RuSi4P4 in P1, Al(Si) center (site 2 of 4), on 1 of 16 sublattice sites
functional: LDA
remark: doubtful: it includes the strain energy of another functional's geometry
substitution energy: 0.80 eV

Cs2TeO3 in P3, Sb substituting for Te, 1 in 6
functional: HSE06
remark: doubtful: it includes the strain energy of another functional's geometry
substitution energy: 1.03 eV

A15 IrNb3, Li(Ir) center, on 1 of 8 sublattice sites
functional: vdW-DF2
remark: doubtful: it includes the strain energy of another functional's geometry
substitution energy: 2.86 eV

PbO2 in Pnma, Al(Pb) center, on 1 of 8 sublattice sites
functional: r2SCAN+SOC
remark: doubtful: it includes the strain energy of another functional's geometry
substitution energy: -3.08 eV

InCr4GeC2 in P-6m2, Al(Ge) center, on 1 of 4 sublattice sites
functional: MS0
remark: doubtful: it includes the strain energy of another functional's geometry
substitution energy: -3.74 eV

Ga3Zn4CuLa2 in C222, Ag(Zn) center (site 3 of 3), on 1 of 12 sublattice sites
functional: r²SCAN
substitution energy: 0.34 eV

Ag2Bi2O2SSe in P4mm, Sn substituting for Bi (site 2 of 2), 1 in 8
functional: rVV10
substitution energy: 0.25 eV

Sc3As2Se in C2/m, Sn(As) center, on 1 of 10 sublattice sites
functional: r2SCAN+D3(BJ)
substitution energy: 2.33 eV

Al5Au7 in C2/m, Pd(Au) center (next to 4 Al and 9 Au), on 1 of 21 sublattice sites
functional: r2SCAN+SOC
remark: doubtful: it includes the strain energy of another functional's geometry
substitution energy: -0.93 eV

ordered Cs1.5K0.5S in P-4m2, Bi(S) center, on 1 of 8 sublattice sites
functional: r²SCAN
substitution energy: 2.95 eV

AgLaSrSe3 in C2/m, Y(La) center, on 1 of 6 sublattice sites
functional: SG4
remark: doubtful: it includes the strain energy of another functional's geometry
substitution energy: 0.11 eV

MnNaRb2O4 in P21/m, N(O) center (site 1 of 3), on 1 of 16 sublattice sites
functional: r2SCAN+rVV10
substitution energy: 3.75 eV

ordered Hf0.5Zr0.5Ir2Zn in P4/mmm, Sc(Zr) center, on 1 of 4 sublattice sites
functional: PET-OMat-S (machine-learned potential)
substitution energy: -0.01 eV

AlB2-type YB2, Pt(Y) center, on 1 of 18 sublattice sites
functional: GGA-PBEsol
remark: doubtful
substitution energy: 1.82 eV

ZnHg5S6 in P3m1, Ag(Hg) center (site 2 of 5), on 1 of 20 sublattice sites
functional: HSE06
remark: doubtful: it includes the strain energy of another functional's geometry
substitution energy: 1.10 eV

Rh3IrMg4 in R-3m, Cd(Mg) center (next to 3 Ir and 5 Rh), on 1 of 16 sublattice sites
functional: GGA-PBEsol
substitution energy: 0.80 eV

PdZrSi in Pnma, vanadium on the zirconium site, on 1 of 8 sublattice sites
functional: PET-OMat-S (machine-learned potential)
substitution energy: 1.73 eV

Sc2RuZn4 in P4/nmm, Zr substituting for Sc (10-fold site), 1 in 8
functional: rVV10
remark: doubtful: it includes the strain energy of another functional's geometry
substitution energy: 0.35 eV

CsMnCl3 in Pm-3m, Sr substituting for Mn, 1 in 8
functional: r²SCAN
substitution energy: -3.15 eV

ordered W0.5Mo0.5Pt in Pm, Re(Mo) center (next to 2 Mo, 8 Pt and 2 W), on 1 of 8 sublattice sites
functional: GGA-PBEsol
substitution energy: 0.27 eV

CaSiN2 in Pna21, As substituting for N (site 2 of 2), 1 in 16
functional: HSE06
remark: doubtful: it includes the strain energy of another functional's geometry
substitution energy: 2.95 eV

Sr4SbTe3 in Pm-3m, Sn substituting for Sb, 1 in 4
functional: r2SCAN+rVV10
substitution energy: 1.27 eV

Ge2BiInTe5 in P3m1, Pb substituting for In, 1 in 4
functional: r2SCAN+rVV10
substitution energy: 0.04 eV

Ga2Nb3C in P4132, W(Nb) center, on 1 of 12 sublattice sites
functional: PET-MAD-S 1.6 (machine-learned potential)
substitution energy: 1.41 eV